DFT results

| Crystal | Space group | System | Theory | Remark | Result |
|---|---|---|---|---|---|
| SmMoO₃ | No. 62 | temperature: 300, mass of: Sm, mass: 247.0 | Boltzmann equation in r2SCAN+U, with Sm's mass set to 247 | without scattering by spins | average lattice thermal conductivity at room temperature (BTE, r2SCAN+U) with the atomic mass of one element changed 3.72 W m-1 K-1; phonon thermal conductivity κ_ph in the best heat-conducting direction at room temperature with the mass of one atomic species altered (Boltzmann transport, r2SCAN with a Hubbard U correction) 4.43 W m-1 K-1; lowest directional κ_L at room temperature (r2SCAN+U, phonon BTE, one element's mass altered) 3.21 W m-1 K-1; ratio of κ_ph in the most conductive direction to that in the least conductive at room temperature with one element assigned a different mass (BTE, r2SCAN with Hubbard U) 1.38; r2SCAN+U BTE mean phonon thermal conductivity κ_ph at room temperature with no isotope disorder and the mass of one element substituted 3.80 W m-1 K-1; r²SCAN+U phonon BTE thermal conductivity in the a direction at room temperature with a modified mass for one atomic species 3.21 W m-1 K-1 |
| MgNiO₂ | No. 166 | temperature: 300, mass of: Mg, mass: 58.7 | Boltzmann equation in r2SCAN+U+rVV10, with Mg's mass set to 58.7 | without scattering by spins | average lattice thermal conductivity at room temperature (BTE, r2SCAN+U) with the atomic mass of one element changed 26.78 W m-1 K-1; phonon thermal conductivity κ_ph in the best heat-conducting direction at room temperature with the mass of one atomic species altered (Boltzmann transport, r2SCAN with a Hubbard U correction) 28.73 W m-1 K-1; lowest directional κ_L at room temperature (r2SCAN+U, phonon BTE, one element's mass altered) 25.80 W m-1 K-1; ratio of κ_ph in the most conductive direction to that in the least conductive at room temperature with one element assigned a different mass (BTE, r2SCAN with Hubbard U) 1.11; r2SCAN+U BTE mean phonon thermal conductivity κ_ph at room temperature with no isotope disorder and the mass of one element substituted 28.03 W m-1 K-1; r²SCAN+U phonon BTE thermal conductivity in the a direction at room temperature with a modified mass for one atomic species 25.80 W m-1 K-1 |
| WMo(BO₃)₂ | No. 148 | temperature: 300, grain: 20, mass of: Mo, mass: 183.8 | Boltzmann equation in r2SCAN+U, with Mo's mass set to 183.8 | without scattering by spins | average lattice thermal conductivity at room temperature (BTE, r2SCAN+U) with the atomic mass of one element changed 33.82 W m-1 K-1; phonon thermal conductivity κ_ph in the best heat-conducting direction at room temperature with the mass of one atomic species altered (Boltzmann transport, r2SCAN with a Hubbard U correction) 35.07 W m-1 K-1; lowest directional κ_L at room temperature (r2SCAN+U, phonon BTE, one element's mass altered) 31.32 W m-1 K-1; ratio of κ_ph in the most conductive direction to that in the least conductive at room temperature with one element assigned a different mass (BTE, r2SCAN with Hubbard U) 1.12; r2SCAN+U BTE mean phonon thermal conductivity κ_ph at room temperature with no isotope disorder and the mass of one element substituted 36.60 W m-1 K-1; r²SCAN+U phonon BTE thermal conductivity in the a direction at room temperature with a modified mass for one atomic species 35.07 W m-1 K-1 |
| CsNiO2 | P-1 | temperature: 300, mass of: Cs, mass: 39.0 | Boltzmann equation in r2SCAN+U, with Cs's mass set to 39 | without scattering by spins | average lattice thermal conductivity at room temperature (BTE, r2SCAN+U) with the atomic mass of one element changed 3.29 W m-1 K-1; phonon thermal conductivity κ_ph in the best heat-conducting direction at room temperature with the mass of one atomic species altered (Boltzmann transport, r2SCAN with a Hubbard U correction) 7.06 W m-1 K-1; lowest directional κ_L at room temperature (r2SCAN+U, phonon BTE, one element's mass altered) 1.23 W m-1 K-1; ratio of κ_ph in the most conductive direction to that in the least conductive at room temperature with one element assigned a different mass (BTE, r2SCAN with Hubbard U) 5.75; r2SCAN+U BTE mean phonon thermal conductivity κ_ph at room temperature with no isotope disorder and the mass of one element substituted 3.38 W m-1 K-1; r²SCAN+U phonon BTE thermal conductivity in the a direction at room temperature with a modified mass for one atomic species 1.48 W m-1 K-1 |
| PtTiO₄ | No. 65 | temperature: 300, mass of: Pt, mass: 47.9 | Boltzmann equation in r2SCAN+U, with Pt's mass set to 47.9 | - | average lattice thermal conductivity at room temperature (BTE, r2SCAN+U) with the atomic mass of one element changed 26.98 W m-1 K-1; phonon thermal conductivity κ_ph in the best heat-conducting direction at room temperature with the mass of one atomic species altered (Boltzmann transport, r2SCAN with a Hubbard U correction) 43.49 W m-1 K-1; lowest directional κ_L at room temperature (r2SCAN+U, phonon BTE, one element's mass altered) 17.50 W m-1 K-1; ratio of κ_ph in the most conductive direction to that in the least conductive at room temperature with one element assigned a different mass (BTE, r2SCAN with Hubbard U) 2.49; r2SCAN+U BTE mean phonon thermal conductivity κ_ph at room temperature with no isotope disorder and the mass of one element substituted 27.27 W m-1 K-1; mean phonon Γ/ω at room temperature (r2SCAN+U BTE, atomic mass of one species altered) 1.62 % |